1. TiN/Al0.67Sc0.33N/TiN stack in short circuit ((0001)-oriented wurtzite film, Ti-terminated (111) electrodes), 8 cation planes thick, ordered alloy with zigzag chains of the rarer cation, rock-salt TiN strained to fit the film, single domain, with Y in place of all the outermost cations at its top interface, polarized toward the top interface: r2SCAN+rVV10 (remark: not checked against measurements) average out-of-plane polar off-centering of cations relative to anions in the bulk 0.50 Å